Compound; Symmetry; Method; Formation energy [eV atom⁻¹]
trigonal Cs3 F9 K2 Pu1; P-3m1, trigonal; r²SCAN; -3.27